formula  space group  case  functional  remark  result
CaGaLuSi  Amm2  on the lattice of CaLaGaSi  DFT (r2SCAN)  -  electron-phonon coupling constant λ 0.625; electrons' mean free path at 300 K 2.911 nm
Cu3RhTi4  P4mm  -  DFT (LDA)  -  density of states within about 0.2 eV of the Fermi level 0.665 states/eV per atom
AuInTe2  P1  -  DFT (PBEsol)  -  calculated band gap 0.49 eV
Ga2O4Sr  P21  -  DFT (PBEsol)  without LO-TO splitting  highest zone-center phonon frequency 763 cm-1